Computed values

4H-SiC (P63mc), Mg on Si's site next to Ti on Si's site, on the quasi-cubic site of Si and the quasi-cubic site of Si, net spin 1 μB at charge -1 and 0 μB at charge -2
functional: DD-r²SCAN
total mass-weighted distortion ΔQ (-1/-2): 0.79 amu^½ Å
peak atomic displacement for the -1/-2 charge-state pair: 0.07 Å

hexagonal gallium nitride, Cd_{Ga}-V_{Ga} associate, spin state with total moment 3 μB for defect charge -1 and 2 μB for defect charge -2
functional: HSE06
remark: the spin is unsure; the pair isn't bound at some charges
total mass-weighted distortion ΔQ (-1/-2): 1.70 amu^½ Å
peak atomic displacement for the -1/-2 charge-state pair: 0.12 Å

β-silicon nitride, Tc_{Si} defect, overall spin moment 0 μB when the defect charge is -3, 1 μB when it is -4, metastable arrangement when it is -4
functional: HISS
remark: one charge is never the lowest (negative U); an unsure charge correction
total mass-weighted distortion ΔQ (-3/-4): 2.87 amu^½ Å
peak atomic displacement for the -3/-4 charge-state pair: 0.27 Å

wurtzite AlN (P63mc), Sc on Al's site next to interstitial H, net spin 0 μB at charge +1 and 1 μB at charge 0, in a metastable form at charge 0
functional: HISS
remark: one charge is never the lowest (negative U)
total mass-weighted distortion ΔQ (+1/0): 1.71 amu^½ Å
peak atomic displacement for the +1/0 charge-state pair: 0.18 Å

m-hafnium oxide, Si_{Hf}-H_{i} associate, spin state with total moment 1 μB for defect charge 0 and 0 μB for defect charge -1
functional: r2SCAN
remark: one charge is never the lowest (negative U)
total mass-weighted distortion ΔQ (0/-1): 2.78 amu^½ Å
peak atomic displacement for the 0/-1 charge-state pair: 1.02 Å

monoclinic zirconia (#14), Ni_{Zr} defect, spin state with total moment 2 μB for defect charge 0 and 1 μB for defect charge -1
functional: r2SCAN
remark: the same atoms are lower as another defect; the spin is unsure
total mass-weighted distortion ΔQ (0/-1): 2.34 amu^½ Å
peak atomic displacement for the 0/-1 charge-state pair: 0.16 Å

hexagonal lanthanum oxide, Cr_{La} defect, spin state with total moment 5 μB for defect charge -2 and 4 μB for defect charge -3
functional: DD-r²SCAN
remark: one charge is never the lowest (negative U); the spin is unsure; it has rearranged away from the named sites
total mass-weighted distortion ΔQ (-2/-3): 6.68 amu^½ Å
peak atomic displacement for the -2/-3 charge-state pair: 0.56 Å

diamond cubic silicon (#227), In_{Si}-Pt_{Si} associate, spin state with total moment 1 μB for defect charge 0 and 0 μB for defect charge -1
functional: HSE06
total mass-weighted distortion ΔQ (0/-1): 2.94 amu^½ Å
peak atomic displacement for the 0/-1 charge-state pair: 0.15 Å

alpha-Al2O3 (R-3c), interstitial Cu, net spin 1 μB at charge 0 and 0 μB at charge -1, in a metastable form at charge 0
functional: r2SCAN
remark: one charge is never the lowest (negative U)
total mass-weighted distortion ΔQ (0/-1): 4.18 amu^½ Å
peak atomic displacement for the 0/-1 charge-state pair: 0.66 Å